r2SCAN meta-GGA gives NaAsF6 in Fm-3m a net magnetic moment of 0.0 μB per atom.

r2SCAN meta-GGA predicts that Na2As2SeS3 in P1 has a formation energy of -0.7 eV per atom.

r2SCAN meta-GGA gives SrCd2O3 in R3m, No. 160 a calculated Kane energy of the transition across the least direct gap of 0.52 eV and a calculated height of the onset of absorption above the band gap of 0.34 eV.

r2SCAN meta-GGA gives AgMo6Se2S6 in R-3, No. 148 a formation energy of -0.7 eV per atom.

r2SCAN meta-GGA gives lead uranate (PbUO4) in R-3m, No. 166 a net magnetic moment of 0.0 μB per atom.

r2SCAN with spin-orbit coupling gives Ga13Sb10H3Te3 in Cm a band gap with spin-orbit coupling in r2SCAN of 0.53 eV.

r2SCAN+rVV10 predicts that CsRbS in P4/nmm, No. 129 has a volume of 37 Å³ per atom.

r2SCAN+rVV10 gives 4Hb-TaS2 in P63/mmc (wavelength: 633, thickness: 10) a yellowness b* of 5, a chroma C* of 6, a share of sunlight that a flat surface absorbs of 64 %, a transmittance of daylight through a film 10 nm thick of 65 %, a width of the hyperbolic range of photon energy of 0.42 eV and a contrast of the reflectance between polarisations at 633 nm of 12 points.

r2SCAN, for the best-conducting or the mean polarisation gives MgHg2Cd3Zn2 in Amm2 an energy of the lowest plasmon for the best-conducting or the mean polarisation of 8.50 eV.

r2SCAN meta-GGA predicts that LaNiPO in P4/nmm, No. 129 has a density of 6.13 g/cm³, an energy above competing phases of -40 meV/atom, a cohesive energy of 5.83 eV/atom and a states at Fermi level of 0.33 per eV per atom.

HSE06, of the electrons alone, at long wavelengths gives Hg2MoTe2O8 in C2/c a birefringence of 0.298 and a refractive index of 1.715.

DFT (PBEsol) predicts that LiCa2Pd3 in R-3m, No. 166 has a formation energy of -0.6 eV per atom.